1. amorphous In-Ga-Zn oxide (In:Ga:Zn = 2:3:1), O atom (bonded to 1 In and 2 Ga; to 3 Ga without the defect; 2.80 Å from the defect) at an O vacancy (charge +2; the missing O was bonded to 1 In and 2 Ga; nearest metals Ga at 2.0 Å, In at 2.0 Å, Ga at 3.0 Å, Ga at 3.1 Å and Ga at 3.5 Å): HSE06 on r2SCAN geometries (remark: such values missed their lab check; a learned potential made the glass) ¹⁷O quadrupole coupling constant (C_Q) 5.89 MHz